First-principles data

rutile titanium dioxide, point defect Pd_{Ti}, net spin 0 μB at charge 0 and 1 μB at charge -1
functional: DFT-r2SCAN
remark: depends on the cell's size; such energies were too low in their lab check
vertical emission energy if radiative (electron capture at charge 0): 0.25 eV
vertical photoionization energy (electron release from charge -1): 1.71 eV

SiCl4 adsorbed on Si-terminated tetragonal WSi2(112) precovered with 6.4 Br per nm², 1.24 nm² cell
functional: r²SCAN+rVV10//rev-vdW-DF2
remark: the same calculation in rev-vdW-DF2 missed its lab check on clean surfaces; the surface itself rearranges; the layer rearranges into a lower form than its reference; the layer has a lower arrangement that the search missed
adsorption energy (negative if bound): -0.30 eV
change in adsorption energy from the clean surface (positive if weaker): 0.13 eV